Computed values

[scalar-relativistic CCSD(T)] isolated neutral He–As atom pair, zero of energy at infinitely separated atoms, lowest electronic state obtained (remark: not checked against measurements): potential energy of interaction with the atoms 0.3 Å apart = 553.5 eV, potential energy of interaction with the atoms 0.35 Å apart = 384.3 eV, potential energy of interaction with the atoms 0.4 Å apart = 279.1 eV, potential energy of interaction with the atoms 0.45 Å apart = 209.4 eV, potential energy of interaction with the atoms 0.5 Å apart = 160.0 eV, potential energy of interaction with the atoms 0.6 Å apart = 95.14 eV
[scalar-relativistic CCSD(T)] an isolated pair of neutral Fe atoms, lowest electronic state found, relative to the separate atoms (remark: not checked against measurements): potential energy of interaction with the atoms 0.25 Å apart = 7371.2 eV, potential energy of interaction with the atoms 0.3 Å apart = 4739.0 eV, potential energy of interaction with the atoms 0.35 Å apart = 3217.8 eV, potential energy of interaction with the atoms 0.4 Å apart = 2283.8 eV, potential energy of interaction with the atoms 0.45 Å apart = 1596.7 eV, potential energy of interaction with the atoms 0.5 Å apart = 1108.6 eV
[scalar-relativistic LDA] isolated neutral Co–Hf atom pair, zero of energy at infinitely separated atoms, lowest electronic state obtained (remark: not checked against measurements): potential energy of interaction with the atoms 0.3 Å apart = 10588.3 eV, potential energy of interaction with the atoms 0.35 Å apart = 7000.2 eV, potential energy of interaction with the atoms 0.4 Å apart = 4713.5 eV, potential energy of interaction with the atoms 0.45 Å apart = 3265.1 eV, potential energy of interaction with the atoms 0.5 Å apart = 2326.5 eV, potential energy of interaction with the atoms 0.6 Å apart = 1242.7 eV
[scalar-relativistic r2SCAN] isolated neutral Mo–Tc atom pair, zero of energy at infinitely separated atoms, lowest electronic state obtained (remark: not checked against measurements; r2SCAN's free Tc atom has a configuration that isn't the lowest in CCSD(T)): potential energy of interaction with the atoms 1.6 Å apart = 2.315 eV, potential energy of interaction with the atoms 1.8 Å apart = -2.112 eV, potential energy of interaction with the atoms 2 Å apart = -2.771 eV
[scalar-relativistic r2SCAN] isolated neutral K–Ti atom pair, zero of energy at infinitely separated atoms, lowest electronic state obtained (remark: not checked against measurements; r2SCAN's free Ti atom has a configuration that isn't the lowest in CCSD(T)): potential energy of interaction with the atoms 0.8 Å apart = 195.3 eV, potential energy of interaction with the atoms 0.9 Å apart = 123.0 eV, potential energy of interaction with the atoms 1 Å apart = 82.84 eV, potential energy of interaction with the atoms 1.1 Å apart = 56.97 eV, potential energy of interaction with the atoms 1.2 Å apart = 38.87 eV, potential energy of interaction with the atoms 1.3 Å apart = 26.65 eV
[scalar-relativistic r2SCAN] an isolated pair of neutral Mg and Ag atoms, lowest electronic state found, relative to the separate atoms (remark: not checked against measurements): potential energy of interaction with the atoms 0.5 Å apart = 1086.2 eV, potential energy of interaction with the atoms 0.6 Å apart = 617.9 eV, potential energy of interaction with the atoms 0.7 Å apart = 373.8 eV, potential energy of interaction with the atoms 0.8 Å apart = 236.4 eV, potential energy of interaction with the atoms 0.9 Å apart = 153.0 eV, potential energy of interaction with the atoms 1 Å apart = 98.21 eV
[scalar-relativistic r2SCAN] isolated neutral Li–As atom pair, zero of energy at infinitely separated atoms, lowest electronic state obtained (remark: not checked against measurements): potential energy of interaction with the atoms 0.1 Å apart = 6988.0 eV, potential energy of interaction with the atoms 0.125 Å apart = 4862.0 eV, potential energy of interaction with the atoms 0.15 Å apart = 3528.8 eV, potential energy of interaction with the atoms 0.2 Å apart = 2009.2 eV, potential energy of interaction with the atoms 0.25 Å apart = 1239.5 eV, potential energy of interaction with the atoms 0.3 Å apart = 819.3 eV
[scalar-relativistic PBE0] isolated neutral Hf–Hf atom pair, zero of energy at infinitely separated atoms, lowest electronic state obtained (remark: not checked against measurements): potential energy of interaction with the atoms 0.9 Å apart = 430.1 eV, potential energy of interaction with the atoms 1 Å apart = 254.9 eV